Computed values

1. Ni2Ge (Pnma): DFT-LDA (remark: doubtful: it includes the strain energy of another functional's geometry) formation energy -0.32 eV per atom; vs lab value: formation enthalpy -26.3 kcal/mol (298 K)
2. Sc2YN3 (Cmcm): r2SCAN meta-GGA formation energy -1.98 eV per atom
3. YSc2InAlN5 (Imm2): SevenNet-l3i5 (machine-learned potential) formation energy -1.21 eV per atom
4. MoVN2 (P-6m2): DFT (PBE) (remark: doubtful: it includes the strain energy of another functional's geometry) formation energy -0.74 eV per atom
5. NaGeI3 (P21/m): DFT-LDA (remark: doubtful: it includes the strain energy of another functional's geometry) formation energy -0.95 eV per atom
6. Ge5Sn (I-4m2): DFT (PBEsol) formation energy 0.03 eV per atom
7. Bi3YCl12 (Im-3m): DFT-LDA formation energy -1.40 eV per atom
8. Sn2NiCu3Ag2 (Amm2): DFT-LDA (remark: doubtful: it includes the strain energy of another functional's geometry) formation energy 0.07 eV per atom